Simulation summary

[PBEsol] In2TlRbI2Cl2 (P2/m, monoclinic): volume per atom = 38.2 A^3/atom